Computed values

MgLiAs in No. 216 | r2SCAN+rVV10 | average volume per atom 19 Å³/atom